Simulation summary

According to PBE0-D3(BJ), the gas-phase reaction Si(SiCl3)(OMe)3 → Si(OMe)3 + SiCl3 has a bond dissociation enthalpy (BDE) at 298 K of 332.4 kJ mol⁻¹ and an entropy of reaction, ΔS_rxn (T = 298 K, P = 1 bar) of 190 J/(mol K). According to r2SCAN+rVV10, Cr(CO)6 on Ir(111) bearing a (2×2) quarter layer of O at fcc sites (adsorbed as the whole molecule, 0.98 per square nanometre) (remark: at best metastable, as a reacted form is lower in r2SCAN+rVV10) has an adsorption-induced deformation energy of the surface of 0.01 eV, a ΔE_def of the adsorbate of 0.03 eV, an interaction energy between the deformed adsorbate and the deformed surface of -0.81 eV and a ΔE_c,nl on adsorption (nonlocal dispersion term) of -0.59 eV. According to r2SCAN+rVV10 with PBEsol's Born charges and ε∞, BaSnO3 perovskite ((110) film at 0% biaxial strain, space group Pm-3m, pseudocubic axes a ≤ b, single domain at 0 K and fixed strain) (remark: not checked against measurements) has a cross-plane relative permittivity ε_r from the D–E chord between ±1 MV/cm of 18.2, a through-thickness polarization induced by a 1 MV/cm field of 1.52 μC/cm² and an energy stored per unit volume at a through-thickness field of 1 MV/cm of 0.76 J/cm³. At the HSE06 + transition-state theory with r2SCAN prefactors level, interstitial H in amorphous In-Ga-Zn oxide (In:Ga:Zn = 1:4:1) (mean over samples) (remark: a learned potential made the glass; the activation energy is too high, to judge by measurements) shows an activation energy of the defect's diffusivity at charge +1, 100 to 400 °C of 1.39 eV. According to hybrid DFT (HSE06), lanthanum- and titanium-doped Pca2_1 ZrO2 with the two dopants on 12.5% and 6.25% of the cation sites respectively and 3.12% of the O sites vacant for charge compensation (cell and ions relaxed to zero stress, single Zr26La4Ti2O62 SQS cell, single-domain state, 1 along the long axis, 3 along P measured from the fluorite phase) (remark: not checked against measurements; the polar phase is strongly distorted; functionals disagree widely) has an e33 piezoelectric coefficient of 0.19 C m⁻². According to B3LYP-D4/C-PCM, the first transition state in the aqueous cleavage of the Ge-Si bond of Ge(SiH3)(OH)2-SiH3 (a cluster model of SiGe) by HF with HCl (3 further explicit waters, etchant at 1 mol/L, its parts already together, associative path; at this point: Ge-F forms and H transfer) has a distance between the central Ge and the leaving Si of 2.385 Å, an imaginary frequency (absolute value) of 125 cm^-1, a length of the partially formed Ge-F bond of 2.314 Å and a ∠(incoming group···central atom–leaving group) of 82 degrees. At the PW6B95-D3(BJ)//ωB97X-D3(BJ) level, the gas-phase oxidative addition Ir(MeCp) + H2O → IrH(MeCp)(OH) (remark: the same calculation in ωB97M-V missed its lab check on transition metals' reaction enthalpies; strong spin-orbit coupling is left out) shows an enthalpy of reaction at 298 K of -270.6 kJ mol⁻¹. According to ωB97M-V//ωB97X-D3(BJ), gaseous OsI4 (name: osmium tetraiodide) has a ΔE_relax (anion, neutral geometry → anion geometry) of -0.87 eV.